{"formula": "Ag4CdGe2S7", "sg": "Cc", "case": "Ni substituting for Ag (site 4 of 4), 1 in 8", "xc": "DFT-HSE06", "remark": "doubtful: it includes the strain energy of another functional's geometry", "substitution energy [eV]": -0.31}
{"formula": "tetragonal Ir2AgZn9", "sg": "P4/mmm", "case": "aluminum substitutional on zinc (site 1 of 4), substitution level 1/36", "xc": "DFT-r2SCAN", "substitution energy [eV]": 0.09}
{"formula": "orthorhombic Sr3CaFe4O12", "sg": "Amm2", "case": "barium substitutional on strontium (site 3 of 3), substitution level 1/6", "xc": "DFT-HSE06", "substitution energy [eV]": 0.58}
{"formula": "La2Rh4GaSn3", "sg": "C222", "case": "As substituting for Sn (4-fold site), 1 in 9", "xc": "MACE-MPA-0 (machine-learned potential)", "substitution energy [eV]": -0.86}
{"formula": "stibnite Sb2S3", "sg": "Pnma", "case": "Pt substituting for Sb (3-fold site), 1 in 16", "xc": "DFT-PBEsol", "remark": "doubtful: it includes the strain energy of another functional's geometry", "substitution energy [eV]": 0.81}
{"formula": "trigonal HfZr4NbN6", "sg": "P3m1", "case": "oxygen substitutional on nitrogen (site 5 of 6), substitution level 1/18", "xc": "DFT-HSE06", "substitution energy [eV]": -1.27}
{"formula": "hexagonal Ti4AuZnC2", "sg": "P-6m2", "case": "boron substitutional on carbon, substitution level 1/8", "xc": "DFT-r2SCAN", "substitution energy [eV]": 1.49}
{"formula": "rhombohedral HgGa4Sb4Te", "sg": "R3m", "case": "bismuth substitutional on antimony (site 3 of 4), substitution level 1/16", "xc": "DFT-HSE06", "remark": "doubtful: it includes the strain energy of another functional's geometry", "substitution energy [eV]": 0.44}
{"formula": "1T-titanium(IV) telluride", "sg": "P-3m1", "case": "tantalum substitutional on titanium, substitution level 1/9", "xc": "HSE06+D3(BJ)", "substitution energy [eV]": 1.32}
{"formula": "tetragonal Ir5Ge7", "sg": "I4mm", "case": "iron substitutional on iridium (5-fold site), substitution level 1/15", "xc": "DFT (LDA)", "remark": "doubtful: it includes the strain energy of another functional's geometry", "substitution energy [eV]": 0.36}
{"formula": "tetragonal Ag2Bi2O2SSe", "sg": "P4mm", "case": "chlorine substitutional on sulfur, substitution level 1/4", "xc": "DFT (LDA)", "remark": "doubtful: it includes the strain energy of another functional's geometry", "substitution energy [eV]": -0.05}
{"formula": "C40 moly disilicide", "case": "beryllium substitutional on silicon, substitution level 1/18", "xc": "DFT-HSE06", "remark": "doubtful: it includes the strain energy of another functional's geometry", "substitution energy [eV]": 0.13}
{"formula": "triclinic Pb6SSeTe4", "sg": "P1", "case": "tin substitutional on lead (next to 2 S and 4 Te), substitution level 1/18", "xc": "DFT-r2SCAN", "substitution energy [eV]": 0.53}
{"formula": "tetragonal BaCa4Pd5", "sg": "P4/mmm", "case": "gold substitutional on palladium (13-fold site), substitution level 1/20", "xc": "DFT-PBEsol", "substitution energy [eV]": -0.51}
{"formula": "La2ZnO4", "sg": "P-1", "case": "S substituting for O (site 4 of 4), 1 in 16", "xc": "DFT-PBEsol", "substitution energy [eV]": 1.89}
{"formula": "monoclinic HfPt3Pd4", "sg": "C2/m", "case": "tantalum substitutional on hafnium, substitution level 1/4", "xc": "PET-OMat-S (machine-learned potential)", "substitution energy [eV]": 1.23}